{"formula": "monoclinic C2As2F12N2Te4", "sg": "No. 14", "case": "8 GPa", "xc": "HSE06+D3(BJ)", "remark": "doubtful: the cell isn't fully relaxed", "lowest optical phonon frequency at Γ (imaginary shown as negative) [cm⁻¹]": 24.28}
{"formula": "ZnHgSeTe", "sg": "Pmm2", "xc": "PET-OMat-S (machine-learned potential)", "lowest optical phonon frequency at Γ (imaginary shown as negative) [cm⁻¹]": 30.82}
{"formula": "hexagonal Pd2Si", "sg": "No. 189", "case": "(11-20) biaxial strain, ε_∥ = -3%, ε_⊥ = 0", "xc": "PET-OMAD-S (machine-learned potential)", "E_strain [meV atom⁻¹]": 34.21, "avg. in-plane stress (+ = tension) [GPa]": -14.40}
{"formula": "hexagonal MnFeGe", "sg": "No. 194", "xc": "MACE-MPA-0 (machine-learned potential)", "volume [Å³/atom]": 12}
{"formula": "orthorhombic KLaTi2O6", "sg": "No. 38", "xc": "PBEsol", "theoretical density [g/cm^3]": 5.208, "average nearest-neighbor distance [Å]": 2.087, "a-axis lattice constant [Å]": 7.805, "b [Å]": 5.496, "lattice constant c [Å]": 5.496, "mean bond length between the Ti site and its 6 nearest neighbours [Å]": 1.954}
{"formula": "tetragonal Hf2VRu", "sg": "No. 123", "case": "same cell size and shape as Hf2TaRu", "xc": "r²SCAN", "bulk modulus B_0 [GPa]": 124}
{"formula": "tetragonal CePtPO", "sg": "No. 129", "case": "4 GPa", "xc": "SevenNet-0 (machine-learned potential)", "volume [Å³/atom]": 16}
{"formula": "monoclinic Ag2ZnSnS3Te", "sg": "No. 8", "case": "Cm ordered phase, 67% dissimilar pairs", "xc": "PBEsol", "volume [Å³/atom]": 24}
{"formula": "monoclinic MgZnSi2P4O16", "sg": "No. 12", "xc": "r²SCAN", "volume [Å³/atom]": 10}
{"formula": "cubic KHgH3", "sg": "No. 221", "xc": "HSE12s", "volume [Å³/atom]": 14}
{"formula": "monoclinic Pb5S2SeTe2", "sg": "No. 12", "xc": "OFR2", "remark": "doubtful: it includes the strain energy of another functional's geometry", "formation energy from the elements [eV atom⁻¹]": -0.5}
{"formula": "tetragonal NbCo3", "sg": "No. 139", "xc": "r²SCAN", "remark": "doubtful: it includes the strain energy of another functional's geometry", "formation energy from the elements [eV atom⁻¹]": 0.0, "experimental value": "NbCo3 (phase not stated): formation enthalpy -14.1 kcal/mol (298 K)"}
{"formula": "orthorhombic GeAsSe", "sg": "No. 52", "case": "under biaxial strain of +0.75% in the (001) plane", "xc": "CAM-B3LYP", "calculated band-gap energy [eV]": 5.0}
{"formula": "HfGeO4", "sg": "C2/m", "case": "on the lattice of TiGeO4", "xc": "HSE06", "calculated band-gap energy [eV]": 5.5}
{"formula": "tetragonal GeSi2C2Sn", "sg": "No. 119", "xc": "OFR2", "remark": "doubtful: it includes the strain energy of another functional's geometry", "formation energy from the elements [eV atom⁻¹]": 0.4}
{"formula": "orthorhombic Ce2RhCuGe4", "sg": "No. 38", "xc": "vdW-DF2", "near-Fermi-level density of states (DOS, window half-width ≈ 0.2 eV) [states/eV per atom]": 1.602, "spin polarization near E_F [%]": 63.53, "largest on-site spin moment [Bohr magnetons]": 0.589}
{"formula": "monoclinic Mg4WTe3O16", "sg": "No. 5", "case": "under biaxial strain of -3% in the (001) plane", "xc": "GLLB-SC", "remark": "doubtful", "harmonic average of the effective mass of holes over crystal directions [m_0]": 5.145}
{"formula": "cotunnite (PbCl2)", "sg": "No. 62", "case": "[010], [100] shear strain component = +0.75%", "xc": "PBEsol", "remark": "without LO-TO splitting", "highest Γ-point phonon frequency [cm⁻¹]": 219}
{"formula": "Mg5Pt3", "sg": "Cmmm", "xc": "PET-MAD-S 1.6 (machine-learned potential)", "lowest optical phonon frequency at Γ (imaginary shown as negative) [cm⁻¹]": 54.89}
{"formula": "trigonal HfTi3Si2C6", "sg": "No. 156", "case": "uniaxial [11-20] strain of +1.6%", "xc": "B3PW91", "calculated minimum direct band gap [eV]": 1.893}
{"formula": "trigonal ZrP2O6H2", "sg": "No. 164", "case": "under biaxial strain of -1.6% in the (0001) plane", "xc": "LDA", "remark": "doubtful", "electron effective mass [m_0]": 1.10}
{"formula": "tetragonal ZrTiPd2Si2", "sg": "No. 115", "xc": "N12", "volume [Å³/atom]": 17}
{"formula": "cubic MoRhCu4", "sg": "No. 216", "xc": "SevenNet-l3i5 (machine-learned potential)", "remark": "without LO-TO splitting", "highest Γ-point phonon frequency [cm⁻¹]": 420}
{"formula": "tetragonal K5PtAgO2", "sg": "No. 123", "xc": "sX-LDA", "calculated band-gap energy [eV]": 0.7}